Computed values

NbVAu8 (Cmmm, #65)
functional: r2SCAN meta-GGA
density of states within about 0.2 eV of the Fermi level: 0.411 states/eV per atom
spin polarisation near the Fermi level: -20.75 %
largest spin moment on one atom: 1.776 μB

NbO (Pm-3m, #221), (110) in-plane biaxial strain of +3%
functional: r2SCAN+D3(BJ)
density of states within about 0.2 eV of the Fermi level: 0.373 states/eV per atom
energy relative to the unstrained cell: 32.89 meV/atom
mean in-plane stress, positive in tension: 13.61 GPa

Ag2LaAs2 (P-3m1)
functional: OFR2
density of states within about 0.2 eV of the Fermi level: 0.602 states/eV per atom

TiIr7 (Fm-3m, #225)
functional: optB86b-vdW
density of states within about 0.2 eV of the Fermi level: 0.644 states/eV per atom

CrB4 (Immm, #71)
functional: DFT-LDA
density of states within about 0.2 eV of the Fermi level: 0.112 states/eV per atom

VWPt2 (Cmmm, #65)
functional: DFT-LDA
density of states within about 0.2 eV of the Fermi level: 0.823 states/eV per atom
mean Fermi velocity: 3.807 10⁵ m/s

LaZnGe2Si (I4mm, #107)
functional: DFT-LDA
density of states within about 0.2 eV of the Fermi level: 0.346 states/eV per atom

RuRh2Al3 (P4/mmm, #123)
functional: HSE06 hybrid DFT
density of states within about 0.2 eV of the Fermi level: 0.175 states/eV per atom
shear modulus (Hill average): 128.4 GPa
Young's modulus (Hill average): 322.5 GPa
elastic constant C11: 401.2 GPa
elastic constant C12: 126.0 GPa
elastic constant C13: 128.3 GPa

TiWMoSi6 (Fmm2, #42)
functional: vdW-DF-cx
density of states within about 0.2 eV of the Fermi level: 0.321 states/eV per atom

InHgBi2As2 (Pm, #6)
functional: HSE06 hybrid DFT
density of states within about 0.2 eV of the Fermi level: 0.373 states/eV per atom

NiAlSb (F-43m, #216)
functional: SCAN
density of states within about 0.2 eV of the Fermi level: 0.263 states/eV per atom
mean Fermi velocity: 7.092 10⁵ m/s

Sc2Si (Cmcm, #63), fixed Y2Si cell
functional: optB88-vdW
density of states within about 0.2 eV of the Fermi level: 0.850 states/eV per atom

SrRhGe3 (I4mm, #107), under an applied pressure of 10 GPa
functional: DFT (PBEsol)
density of states within about 0.2 eV of the Fermi level: 0.318 states/eV per atom

SrMgAg5 (I-4m2, #119)
functional: r2SCAN+D4
remark: doubtful
density of states within about 0.2 eV of the Fermi level: 0.390 states/eV per atom

NbCuRhAl (P4mm)
functional: DFT (PBEsol)
density of states within about 0.2 eV of the Fermi level: 0.625 states/eV per atom
mean Fermi velocity: 3.972 10⁵ m/s
shear modulus (Hill average): 92.67 GPa
Young's modulus (Hill average): 239.1 GPa
elastic constant C11: 292.4 GPa
elastic constant C12: 133.4 GPa

AgIn2 (P4/nmm, #129)
functional: DFT (PBEsol)
density of states within about 0.2 eV of the Fermi level: 0.346 states/eV per atom
Drude plasma energy (mean over directions): 7.591 eV
Drude plasma energy (in the basal plane): 8.026 eV
Drude plasma energy (along c): 6.638 eV
resistivity times mean free path, ρλ (mean over directions): 11.14 10⁻¹⁶ Ω m²
resistivity times mean free path, ρλ (in the basal plane): 10.04 10⁻¹⁶ Ω m²